DFT results

compound & space group & system & method & remark & result \\
\hline
tetragonal Zr8C4O & P-4m2, tetragonal & silicon on the carbon site (site 3 of 3), 1 out of 8 & HSE & - & DOS within ~0.4 eV of EF 0.391 states/eV per atom \\
orthorhombic SrNiO3 & Pnma, orthorhombic & - & PBEsol+DMFT & - & maximum long-time d-shell magnetic moment in the paramagnetic phase 0.084 μ_B; maximum instantaneous local moment of a d shell 1.221 μ_B; quasiparticle mass enhancement 1.188 \\
tetragonal Sr5Bi2O2 & P4/mmm, tetragonal & calcium on the strontium site (14-fold site), 1 out of 20 & r²SCAN & - & calculated largest energy gap near the Fermi level 1.005 eV; calculated ε(lowest unoccupied) − ε(highest occupied) 1.005 eV \\
AuPS2 & Pm & - & HSE06+D3 & - & calculated band gap Eg 1.5 eV \\
triclinic Cd3STe2 & P1, triclinic & iodine on the tellurium site (site 1 of 4), 1 out of 8 & r²SCAN & - & lattice parameter along the a axis 4.513 Å; b-axis lattice constant 7.764 Å; cell parameter along the c axis 12.01 Å; average distance from the dopant site to its 4 nearest neighbors 3.092 Å; change in cell volume per atom 2.182 % \\
SnGe3S2Se2 & R3m & (11-20) surface, 9.8 Å film & r²SCAN & doubtful: it includes the strain energy of another functional's geometry & specific surface energy 0.2 J m⁻² \\
rhombohedral Sc4RhPt2Zn (10-10) & R-3m, rhombohedral & thickness t = 6.6 Å & HSE & - & DOS within ~0.2 eV of EF 0.487 states/eV per atom \\
monoclinic RuBiSb (010) & P2_1/c, monoclinic & thickness t = 6.8 Å & HSE & - & calculated minimum direct energy gap 0.298 eV \\
cubic VPdNi4 & F-43m, cubic & zinc on the palladium site, 1 out of 4 & GGA-PBEsol & - & lattice parameter along the a axis 6.504 Å; average distance from the dopant site to its 16 nearest neighbors 2.731 Å; change in cell volume per atom -0.082 % \\
cubic WO2 (110) & Fm-3m, cubic & thickness t = 8.6 Å & GGA-PBEsol & - & specific surface energy 1.3 J m⁻² \\
monoclinic CaSnZnCdO4 & Pm, monoclinic & - & r²SCAN & doubtful: the cell and its end members may not have kept one structure & ΔH_mix relative to CaSnZn2O4 (Pmm2) and CaSnCd2O4 (Pmm2) -35.87 meV per atom \\
tetragonal SrHfIr2Al & I-4m2, tetragonal & neutral missing hafnium atom, 25-atom cell, μi = μi(pure element) & GAM & doubtful: it includes the strain energy of another functional's geometry & E_f 2.3 eV \\
tetragonal VRh (101) & P4/mmm, tetragonal & thickness t = 4.3 Å & r²SCAN & - & mean NN distance 2.481 Å; film thickness measured between the outermost atomic centers 2.553 Å; minimum interatomic distance 2.481 Å \\
tetragonal Co5Si (101) & P4/mmm, tetragonal & thickness t = 5.0 Å & GGA-PBEsol & - & workfunction 4.6 eV \\
orthorhombic VCoAs & Pnma, orthorhombic & titanium on the vanadium site, 1 out of 8 & r²SCAN & doubtful & DOS within ~0.4 eV of EF 0.564 states/eV per atom; spin polarization around the Fermi energy 28.98 %; total spin moment per cell 6.865 μ_B; largest atomic spin magnetic moment 1.576 μ_B \\
Sr6Si2SO & C2/m & - & MS1 & - & cell volume per atom 30 Å³ per atom \\